Computed values

[MACE-MPA-0 (machine-learned potential)] tetragonal Al1 Ge1 Nb1 O8 Si1 in I-4m2: enthalpy of formation = -2.45 eV atom⁻¹
[LDA] ScHf2NbO8 in Cmm2: enthalpy of formation = -3.70 eV atom⁻¹
[SevenNet-l3i5 (machine-learned potential)] TiSi3O8 in P2/m: enthalpy of formation = -2.68 eV atom⁻¹
[r²SCAN] Hf2TiWSi8 in C222 (remark: doubtful: it includes the strain energy of another functional's geometry): enthalpy of formation = -0.40 eV atom⁻¹
[MACE-MPA-0 (machine-learned potential)] Zr2Ti2CN3 in R-3m: enthalpy of formation = -1.53 eV atom⁻¹
[r²SCAN] orthorhombic titanium tin oxide (Ti2Sn3O10) in Cmm2: enthalpy of formation = -2.42 eV atom⁻¹
[PET-OMAD-S (machine-learned potential)] trigonal hafnium zirconium aluminum carbide (Hf3Zr3Al6C10) in P-3m1: enthalpy of formation = -0.61 eV atom⁻¹
[r2SCAN+D3(BJ)] ZnGeN2 in P-6m2: enthalpy of formation = 0.65 eV atom⁻¹
[PBEsol] NiAs-type CrSe (remark: not the ground state): enthalpy of formation = -0.23 eV atom⁻¹
[MACE-MPA-0 (machine-learned potential)] CdHg2Se2Te in Imm2: enthalpy of formation = -0.17 eV atom⁻¹
[PBE] trigonal Hg1 Se1 Te1 Zn1 in P3m1: enthalpy of formation = -0.37 eV atom⁻¹
[vdW-DF-cx] orthorhombic Ag1 Al1 S1 Se1 in I212121: enthalpy of formation = -0.71 eV atom⁻¹
[PET-OMat-S (machine-learned potential)] trigonal Be1 S1 Se2 Zn2 in P3m1: enthalpy of formation = -0.72 eV atom⁻¹
[PET-OMat-S (machine-learned potential)] monoclinic ruthenium cobalt iridium silicide (RuCoIr2Si8) in P2/m: enthalpy of formation = -0.42 eV atom⁻¹
[RPBE] cubic Ge1 O6 Sn1 Ti2 in Fm-3m (remark: doubtful: it includes the strain energy of another functional's geometry): enthalpy of formation = -1.86 eV atom⁻¹
[SevenNet-0 (machine-learned potential)] orthorhombic Co-Rh compound CoRh3 in Cmmm (remark: doubtful: it relaxed to a cell whose proportions differ from the given one's by over 8%): enthalpy of formation = 0.13 eV atom⁻¹